crystal  symmetry  method  ε1 at 633 nm  dielectric loss factor ε″ at 633 nm wavelength
Zn₂Au₃Sr  #191  r2SCAN  -16  7.0
MgCa₂  #139  r2SCAN  -9.3  4.4